Calculated properties

crystal; system; functional; remark; passivation reaction energy (negative if exothermic) exchanging atoms with Cl2 molecules (Fermi level at mid-gap of amorphous Si3N4) [eV]; passivation reaction energy (negative if exothermic) from HCl, releasing 1/2 H2 (Fermi level at mid-gap of amorphous Si3N4) [eV]
near-interface V_N plus Cl for SiO2 on Si3N4; depth in a-SiO2 = 1.1 Å, relative to interface 1; HSE06; "one site in one model; the defect moves or rebonds away from this site; its rebonding leaves an atom further out short of a bond; not checked against measurements"; 0.45; 1.43